DFT results

Crystal  Space group  Case  Theory  Result
La2SiN2S2  P-1  -  r2SCAN+rVV10  computed smallest direct gap 0.36 eV
GeTaO4  Cmcm  -  r2SCAN  calculated density 7.23 g cm⁻³; decomposition energy (negative if stable) 172 meV atom⁻¹; cohesive energy of the solid 6.18 eV per atom; total DOS at the Fermi energy 0.07 per eV per atom
Fe4MgO5  P-1  -  r2SCAN+U  V/N 10.1 Å³ per atom
Mn4Os2O9  P-3c1  -  r2SCAN+U  elastic shear modulus 58 GPa; Young's modulus 154 GPa
In4C4PH12F13  R3m  -  r2SCAN  elastic shear modulus 24 GPa; Young's modulus 63 GPa
Pd3Co2Fe  Cmmm  -  r2SCAN  bulk modulus B_0 180 GPa
SnMnS2  C2/c  -  r2SCAN+rVV10  largest local moment 4.04 μ_B; μ_0M 0.00 T; FM stabilisation energy against the most favourable competing order -157 meV per magnetic atom
Y7B  Pmma  -  r2SCAN  enthalpy of formation -0.10 eV per atom
RaTl2GeTe4  P2_1/c  (11-1) slab  r2SCAN  surface energy per unit area 0.16 J/m2
Zr3Ge  P4_2/n  -  r2SCAN  bulk modulus B_0 116 GPa
Pt3TiSb5  P6_3/mmc  -  r2SCAN+rVV10  magnetic moment per atom 0.00 Bohr magnetons per atom
Sr5GeAs2  Pbam  -  r2SCAN  computed smallest direct gap 0.51 eV